| formula | symmetry | case | method | closest palladium–selenium distance, charge state -2 [angstrom] | Δr(Pd) from the lattice site, q = -2 [angstrom] |
|---|---|---|---|---|---|
| MgSe2Zn | P-4m2 | Pd substitutional on Zn (Pd_Zn), alloy with ordered site occupancies | HSE06 | 2.43 | 1.05 |